Simulation summary

BaCuSi (100) surface (P4/nmm, #129), t_film = 4.2 Å | r2SCAN+SOC (remark: doubtful: it includes the strain energy of another functional's geometry) | E_surf 0.8 J/m2
CdAs2 (Pna21), (010) surface, 8.5 Å film | HSE06 hybrid DFT (remark: doubtful: it includes the strain energy of another functional's geometry) | E_surf 0.7 J/m2
HfTi4N5 (I4/mmm), (110) surface, 4.3 Å film | MACE-MPA-0 (machine-learned potential) | E_surf 1.4 J/m2
AlFe2 (101) surface (I4/mmm, #139), t_film = 13.6 Å | HISS (remark: doubtful: it includes the strain energy of another functional's geometry) | E_surf 1.8 J/m2
Co2CuNi (100) surface (I-4m2, #119), t_film = 7.0 Å | HSE12s (remark: doubtful: it includes the strain energy of another functional's geometry) | E_surf 1.5 J/m2
LaAuAgGe2 (I-4m2), (100) surface, 6.5 Å film | DFT (PBEsol) | E_surf 1.3 J/m2
Ag4PdSn (010) surface (C2/m, #12), t_film = 4.3 Å | MACE-MPA-0 (machine-learned potential) | E_surf 0.8 J/m2
ScZr8 (I4/mmm), (001) surface, 4.4 Å film | DFT (PBEsol) | E_surf 1.4 J/m2